Q: What does transition-state theory on r2SCAN+rVV10 give for one H2 molecule in CH2-bridged OSG (SiCOH) with CH2 at 25% of the bridging sites (modeled as Si32C16O48H32) (bottleneck of one simulation box, ring composition Si9C3O6, nearest atom of the unperturbed glass 1.06 Å from the center, minimum guest–host separation r(H···H) = 1.94 Å) (remark: not checked against measurements; the glass is a bond-switching model; uncertain by an order of magnitude or more; a real film may be far more permeable)?
A: The log10(P in mol/m/s/Pa) for the given cell, dilute-gas regime, 25 °C is -22.2, the log10(P in mol/m/s/Pa) for the given cell, dilute-gas regime, 200 °C is -18.8 and the log10(P in mol/m/s/Pa) for the given cell, dilute-gas regime, 400 °C is -17.1.

Q: What does transition-state theory on r2SCAN+rVV10 give for one HF molecule in densified amorphous SiO2 network (bottleneck geometry for a single cell: centre to nearest atom of the empty glass 1.78 Å, ring composition 10 Si and 10 O, shortest guest–glass separation H···O 1.57 Å) (remark: not checked against measurements; the glass is a bond-switching model; may hold only below about 10^4 Pa; uncertain by an order of magnitude or more; a real film may be far more permeable)?
A: The log10(P in mol/m/s/Pa) for the given cell, dilute-gas regime, 25 °C is -25.6.

Task: estimate the transition-state theory on r2SCAN+rVV10 result for one Kr atom in amorphous ZrO2 (remark: not checked against measurements; a learned potential made the glass; may be too low, as a cell with no path isn't counted; uncertain by an order of magnitude or more; a real film may be far more permeable; in some cells a lower path may be missing, or one of the path's saddles is unconfirmed, so the barrier may be too low).
Answer: median log10 gas permeability over 4 cells (mol·m⁻¹·s⁻¹·Pa⁻¹, dilute limit, 25 °C) -120.0, median log10 gas permeability over 4 cells (mol·m⁻¹·s⁻¹·Pa⁻¹, dilute limit, 200 °C) -81.0 and median log10 gas permeability over 4 cells (mol·m⁻¹·s⁻¹·Pa⁻¹, dilute limit, 400 °C) -61.3

Task: estimate the transition-state theory on r2SCAN+rVV10 result for one CO molecule in Si27C18O45H54 model of organosilicate glass (SiCOH) with a methyl-to-silicon ratio of 2:3 (remark: not checked against measurements; the glass is a bond-switching model; uncertain by an order of magnitude or more; a real film may be far more permeable; in some cells a lower path may be missing, or the top is approximate, as no saddle converged, or one of the path's saddles is unconfirmed, so the barrier may be too low).
Answer: median log10 gas permeability over 5 cells (mol·m⁻¹·s⁻¹·Pa⁻¹, dilute limit, 25 °C) -17.8, median log10 gas permeability over 5 cells (mol·m⁻¹·s⁻¹·Pa⁻¹, dilute limit, 200 °C) -16.6 and median log10 gas permeability over 5 cells (mol·m⁻¹·s⁻¹·Pa⁻¹, dilute limit, 400 °C) -16.0

Task: estimate the transition-state theory on r2SCAN+rVV10 result for one NO molecule in a-C:H with 36 at.% H (modeled as C96H54) (remark: not checked against measurements; the glass is a bond-switching model; the search can miss sites where the gas takes an electron or reacts; uncertain by an order of magnitude or more; a real film may be far more permeable; in some cells a lower path may be missing, or the barrier is only a lower bound for its path, or the gas reacts beyond the saddle).
Answer: median log10 gas permeability over 5 cells (mol·m⁻¹·s⁻¹·Pa⁻¹, dilute limit, 200 °C) -29.0 and median log10 gas permeability over 5 cells (mol·m⁻¹·s⁻¹·Pa⁻¹, dilute limit, 400 °C) -24.9